According to r2SCAN, Tb3PmS6 in P2_1/m, No. 11 has a first-neighbor distance r(Tb–S) of 2.67 Å and a first-neighbor distance r(Pm–S) of 2.88 Å.